Calculated properties

Pu [Fddd], +2.4% biaxial strain in the (010) plane; MACE-MPA-0 (machine-learned potential); lowest zone-center optical phonon frequency (negative if imaginary): 127.8 cm^-1
SmAgO$_2$ [#166]; PBEsol; calculated VBM–CBM gap: 0.00 eV